DFT results

According to G0W0@HSE06, Rb7Br9 [P2/m] (start: HSE06) has a smallest direct quasiparticle gap from G0W0 on top of HSE06 of 5.33 eV and an excess of the smallest direct quasiparticle bandgap over the fundamental one in one-shot GW from HSE06 of 0.02 eV.